SnSiO4 (Cmmm) (+1.5% biaxial strain in the (001) plane) was studied in PBEsol+D3(BJ), where its volume per atom equals 10.2 A^3/atom.
Cu3Ni2 (C2/m, no. 12) was studied in DFT-PBE, where its volume per atom equals 11.5 A^3/atom.
VAuZn2 (P4/mmm) was studied in DFT-PBEsol, where its volume per atom equals 14.4 A^3/atom.
Within rigid-ion Morse (force field), ordered Mg0.5Zn0.5O (Cmmm, no. 65) is found to have a volume per atom of 12.4 A^3/atom.